## Mg3BiH3 (Pm-3m)
DFT-PBE results
average electron effective mass: 0.20 m₀